{"formula": "the reaction SiFCH3* → SiCH3* + F* on Ni-terminated δ-Ni2Si(100) (axes b < a < c)", "xc": "rev-vdW-DF2", "d(Si–F) at the transition state for the bond being cleaved [Å]": 2.15, "ν_imag of the transition state (magnitude, slab frozen) [1/cm]": 168, "net atomic Bader charges summed over the adsorbate in the transition state [e]": -0.09, "change in forward activation energy on including zero-point energy [eV]": -0.02}